Calculated properties

1. trigonal cesium barium titanium sulfide Cs2BaTiS4 (P-3m1, no. 164): DFT-PBEsol (remark: doubtful: it includes the strain energy of another functional's geometry) formation energy -1.2 eV/atom
2. orthorhombic In2B2SbP3 (Fmm2, no. 42): DFT-PBEsol formation energy 0.2 eV/atom
3. hexagonal magnesium yttrium tin sulfide MgY2SnS6 (P-6m2, no. 187): DFT-PBE formation energy -1.3 eV/atom
4. GeTi2O6 (C222): DFT-r2SCAN (remark: doubtful: it includes the strain energy of another functional's geometry) formation energy -2.7 eV/atom